DFT results

With HSE06 ΔSCF on r²SCAN+rVV10 geometries, we obtain for a surface Y atom (bonded to 5 O, and to O of the adsorbate; 1.4 Å below the adsorbate-free surface's top heavy atom; one of 3 alike) beside reacted acetic acid (split into C2H3O2 (on Y) and H (on O)) on fluorinated bixbyite Y2O3(111), with 3.1 bridging F per nm² (coverage 0.52 per nm²) (remark: its lab check passed, but had no case like this; other products may be lower; less sure for a transition metal in a compound) an Y 3d5/2 chemical shift referenced to the substrate's own Y 3d5/2 line of 0.52 eV.